Q: What does r²SCAN+U+rVV10 give for Cr2Ru2O11 (space group R32)?
A: The exfoliation energy per unit area is 18.8 meV/Å^2.

Task: estimate the r²SCAN+D4 result for As<sub>2</sub>Te<sub>3</sub> (space group No. 161) (orbitals: As Te).
Answer: exfoliation energy per unit area 16.1 meV/Å^2, relative As-s weight at the valence band edge of the isolated layer 0.00 %, proportion of arsenic p states at the top of the valence band of a free-standing single layer 10 %, relative Te-s weight at the valence band edge of the isolated layer 0.00 %, proportion of tellurium p states at the top of the valence band of a free-standing single layer 88 % and As s contribution to the monolayer conduction band minimum 6 %